Simulation summary

Formula, Space group, System, Functional, Result, experiment
cubic perovskite yttrium orthoaluminate, -, -, G0W0+BSE, reflectivity at 589 nm 13.14 %; refractive index n (λ = 589 nm) 2.137, YAlO3 (perovskite): refractive index 1.94 (emission peak 347 nm)
ordered NiZn0.5Hg0.5Ga, Pmmm, 1 + 1 superlattice, r²SCAN+rVV10, reflectivity at 589 nm 38.15 %; refractive index n (λ = 589 nm) 2.336; k at 589 nm 1.995; refractive index n (λ = 193 nm) 1.012; k at 193 nm 1.998, -